First-principles data

tetragonal F4MgRbTl (I4mm, no. 107) was studied in DFT-r2SCAN, where its vibrational free energy F_vib at T = 50 K equals 38 meV atom⁻¹, its vibrational free energy F_vib at T = 100 K equals 33 meV atom⁻¹, its vibrational free energy F_vib at T = 200 K equals 14 meV atom⁻¹, its vibrational free energy F_vib at T = 298 K equals -15 meV atom⁻¹, its vibrational free energy F_vib at T = 600 K equals -145 meV atom⁻¹ and its vibrational free energy F_vib at T = 1000 K equals -375 meV atom⁻¹.

Holes in cubic Ge3La4 (I-43d, no. 220) was studied in HSE06 with spin–orbit coupling, where its Seebeck coefficient S at T = 600 K and doping concentration 1e+18 cm⁻³ equals 20 μV/K, its Seebeck coefficient S at T = 600 K and doping concentration 1e+19 cm⁻³ equals 32 μV/K, its Seebeck coefficient S at T = 600 K and doping concentration 1e+20 cm⁻³ equals 82 μV/K and its Seebeck coefficient S at T = 600 K and doping concentration 1e+21 cm⁻³ equals 42 μV/K.